In2Ga2P3Bi (space group Cm) was studied in PBEsol, where its volume equals 25.2 Å3/atom.

CoNiPtSi₆ (space group Imm2) was studied in SevenNet-l3i5 (machine-learned potential), where its volume equals 14.0 Å3/atom.

zinc-blende Si₀.₅Ge₀.₅ (space group F-43m) was studied in PBEsol, where its volume equals 21.5 Å3/atom.

Within PBE+D3(BJ), ordered Sb₂Se₀.₇₅S₂.₂₅ (space group Pm) is found to have a volume of 24.1 Å3/atom.

BaSr₂Ti₂SnO₉ (space group P3m1) was studied in PBE, where its volume equals 13.0 Å3/atom.

Within LDA, ordered Ga₀.₅Al₀.₅As₀.₇₅P₀.₂₅ (space group Pm) is found to have a volume of 21.8 Å3/atom.

MgZnAl4S8 (space group F-43m) was studied in LDA, where its volume equals 18.1 Å3/atom.

Ba₆GaBiO₂ (space group P4/mmm) was studied in SevenNet-l3i5 (machine-learned potential), where its volume equals 34.0 Å3/atom.

ordered TiSi₀.₅Ge₀.₅ (space group Pmn2₁) was studied in MACE-MPA-0 (machine-learned potential), where its volume equals 15.4 Å3/atom.

Within GFN1-xTB (tight binding), ordered PbTe₀.₅Se₀.₅ (space group P4/mmm) is found to have a volume of 28.2 Å3/atom.

Within PBE, HfZrN (space group Pmn21) is found to have a volume of 15.9 Å3/atom.

Within MACE-MPA-0 (machine-learned potential), Nb₂W₃ (space group Fmmm) is found to have a volume of 16.8 Å3/atom.